Computed values

compound, case, method, remark, "ε(+1/0) − E_VBM, a-In2O3 [eV]"
"N substituting for O, with H added, near the a-HfO2/a-In2O3 interface", 5.5 Å into the amorphous In2O3 from interface 1, TASK, one site in one model; a metastable level in HSE06; the glass itself may hold the carrier; the passivant doesn't stay bonded at the defect; its depth differs with its charge; the same calculation in HSE06 missed its lab check, 0.58